First-principles data

Calculations on interstitial O in amorphous InGaZnO4 (at a site where it rests at charge 0 as a peroxide ion, with O bonded to Ga at 2.00 Å, Zn at 2.28 Å, and O bonded to Ga at 1.93 Å, Zn at 2.14 Å, In at 2.43 Å) with DD-PBE0 (remark: a learned potential made the glass; not checked against measurements, and a related check on crystals missed; a single hole may be bound too weakly; one site in one model; a lower form of another sort isn't counted) yield a (0/-) level's depth below the conduction band minimum of 0.53 eV and a (0/-) level relative to the valence band maximum of 2.77 eV.